| Crystal | Case | Theory | Remark | Segregation energy from the film's middle (negative if favorable) [eV per Lu] |
|---|---|---|---|---|
| a free-standing (001) film of 6 cation layers cut from polar orthorhombic (Pca21) Hf0.5Zr0.5O2 | polar axis c, Hf and Zr in alternate planes, 1×2 cell, with 2 × (OH⁻ added on the positive face and H⁺ added on the negative face), doped with 2 Lu for Hf and 1 O vacancy per 53 Å² cell, dopants in the outermost cation layer at the polarization's positive face | PBEsol on r2SCAN+rVV10 geometries | the same calculation in r2SCAN+rVV10 missed its lab check; includes a lasting rearrangement of the host; includes a rearrangement of a face with the dopants in the middle | -0.007 |